Simulation summary

Within DFT (r2SCAN), N on O's site next to Ti on Hf's site in HfSiO4 (I41/amd) (charge -1) (remark: such values missed their lab check) is found to have an initial-state ΔBE(O 1s) vs. defect-free crystal (single atom at r = 2.2 Å from defect center) of -0.41 eV, an average initial-state O 1s core-level shift (CLS, binding-energy scale) from pristine bulk for 2 atoms in the shell 2.4 Å from the defect center, lower in value of the shell's 2 environments of -0.46 eV, an oxygen 1s initial-state chemical shift in binding energy, referenced to the perfect lattice and averaged over the 2 atoms in the higher-valued of 2 distinct sets lying 2.4 Å from the centre of the defect of -0.38 eV, an initial-state ΔBE(Si 2p) vs. defect-free crystal (single atom at r = 2.5 Å from defect center) of -0.63 eV, an initial-state ΔBE(O 1s) vs. defect-free crystal (single atom at r = 3.1 Å from defect center) of -0.79 eV and an initial-state ΔBE(O 1s) vs. defect-free crystal (single atom at r = 3.2 Å from defect center) of -0.76 eV.

Mg on Sc's site next to a vacancy of O in cubic Sc2O3 (Ia-3) (charge -1, on the Sc site with 6 O at 2.12 Å) was studied in DFT (r2SCAN) (remark: such values missed their lab check), where its initial-state ΔBE(O 1s) vs. defect-free crystal (single atom at r = 3.5 Å from defect center) equals -0.15 eV.